First-principles data

Q: What does r2SCAN on HSE06 geometries give for Nb on Hf's site next to interstitial O in monoclinic HfO2 in P21/c (charge -2, spin 1/2, about C1 symmetry, nucleus: Hf with 7 O at 2.04 to 2.24 Å, 4.14 Å from the atom with the most spin)?
A: The ∫(ρ↑ − ρ↓) dV over the atom's Voronoi cell is 0.003 electrons.